Computed values

Within r²SCAN+rVV10, the band of the umbrella of CH3 bonded to Si (3 modes per cell) at the reacting site before the step O-SiMe3* + Si2Cl6 → O-Si(SiCl3)Cl2* + SiMe3Cl (earlier: SiMe3(NMe2) binds at O-H and loses NMe2 as HNMe2; SiCl3 = trichlorosilyl) on (101) surface of α-cristobalite SiO2 with 4.9 Q³ silanols/nm² (slab model with a cell area of 1.6 nm²) (remark: such values missed their lab check in r2SCAN+rVV10) is found to have a mean harmonic wavenumber weighted by IR intensity of 1272 cm^-1 and a harmonic band position after H → D exchange of 1013 cm^-1.